DFT results

With r²SCAN with HSE06 band edges, we obtain for Cl_{O} in tetragonal Ag5(PO4)Se [No. 129] (Δμ at the growth limit of lowest defect ΔH_f) (remark: further charges may be stable) a formation energy at the VBM for charge state +1 of 0.72 eV.
With r²SCAN+rVV10 with HSE06 band edges, we obtain for Mn_{Mg} in trigonal SrMg2As2 [No. 164] (Δμ at the growth limit of lowest defect ΔH_f) (remark: further charges may be stable) a formation energy at the VBM for charge state +2 of 0.74 eV, a formation energy at the VBM for charge state +1 of 0.27 eV and a formation energy at the VBM for charge state 0 of 0.19 eV.
With r²SCAN+rVV10 with HSE06 band edges, we obtain for interstitial Al in InAlSb2 [I-42d] (in the growth that favours it most) a formation energy at the VBM for charge state +2 of 1.46 eV, a formation energy at the VBM for charge state +1 of 1.25 eV, a formation energy at the VBM for charge state -1 of 3.51 eV and a formation energy at the VBM for charge state -2 of 5.50 eV.
Calculations on Nb_{Ti} in cubic Ba2TiSnO6 [No. 225] (Δμ at the growth limit of lowest defect ΔH_f) with r²SCAN with HSE06 band edges (remark: further charges may be stable) yield a formation energy at the VBM for charge state +1 of -2.99 eV.
With r²SCAN with HSE06 band edges, we obtain for W_{Te} in monoclinic BaW2TeO9 [No. 4] (Δμ at the growth limit of lowest defect ΔH_f) a formation energy at the VBM for charge state +2 of -2.95 eV, a formation energy at the VBM for charge state +1 of 0.46 eV, a formation energy at the VBM for charge state 0 of 4.15 eV, a formation energy at the VBM for charge state -1 of 8.11 eV and a formation energy at the VBM for charge state -2 of 12.17 eV.
With r²SCAN+rVV10 with HSE06 band edges, we obtain for N_{O} in orthorhombic inverse perovskite Sr3SiO (Δμ at the growth limit of lowest defect ΔH_f) a formation energy at the VBM for charge state 0 of 0.42 eV and a formation energy at the VBM for charge state -1 of 0.42 eV.
Calculations on Cl_{O} in monoclinic PbTi2O6 [No. 12] (Wyckoff position 4i (0.35, 0, 0.89), chemical potentials set by the decomposition products) with r²SCAN with HSE06 band edges (remark: further charges may be stable) yield a formation energy at the VBM for charge state +1 of -0.26 eV.
With r²SCAN with HSE06 band edges, we obtain for Er on Si's site in diamond cubic Si [Fd-3m] (in the growth that favours it most) a formation energy at the VBM for charge state +1 of 3.86 eV.
Calculations on La_{Ba} in monoclinic Ba2LaNbO6 [No. 12] (Δμ at the growth limit of lowest defect ΔH_f) with r²SCAN with HSE06 band edges (remark: further charges may be stable) yield a formation energy at the VBM for charge state +1 of -3.04 eV and a formation energy at the VBM for charge state 0 of 1.19 eV.
With r²SCAN with HSE06 band edges, we obtain for N_{O} in cubic Ba2ZnMoO6 [No. 225] (Δμ at the growth limit of lowest defect ΔH_f) a formation energy at the VBM for charge state +3 of -2.03 eV and a formation energy at the VBM for charge state +2 of -0.73 eV.
Calculations on B_{C} in cubic diamond (carbon) (Δμ at the growth limit of lowest defect ΔH_f) with r²SCAN with HSE06 band edges yield a formation energy at the VBM for charge state 0 of 2.01 eV and a formation energy at the VBM for charge state -1 of 2.29 eV.
With r²SCAN with HSE06 band edges, we obtain for Gd_{Cu} in tetragonal Cu2AlBS4 [No. 82] (2c site (0, 0.5, 0.25), most favorable growth conditions for this defect) a formation energy at the VBM for charge state +2 of 1.37 eV.
Calculations on Gd_{Na} in orthorhombic NaTa3O8 [No. 72] (Δμ at the growth limit of lowest defect ΔH_f) with r²SCAN with HSE06 band edges (remark: further charges may be stable) yield a formation energy at the VBM for charge state 0 of 1.25 eV.
Calculations on Nb_{Zr} in rhombohedral Ba2Zr7O16 [No. 148] (lattice site 3a (0 0 0), growth environment most favourable for its incorporation) with r²SCAN with HSE06 band edges yield a formation energy at the VBM for charge state +1 of -3.73 eV, a formation energy at the VBM for charge state 0 of 0.70 eV, a formation energy at the VBM for charge state -1 of 5.51 eV and a formation energy at the VBM for charge state -2 of 10.64 eV.
Calculations on W_{Bi} in monoclinic YBiO4 [No. 13] (chemical potentials set by the host's decomposition products) with r²SCAN with HSE06 band edges (remark: further charges may be stable) yield a formation energy at the VBM for charge state +1 of -1.72 eV and a formation energy at the VBM for charge state 0 of 0.43 eV.
With r²SCAN with HSE06 band edges, we obtain for Cd on Cu's site in Cu3N [Pm-3m] (in equilibrium with the phases into which the crystal would decompose) (remark: further charges may be stable) a formation energy at the VBM for charge state +1 of 0.31 eV.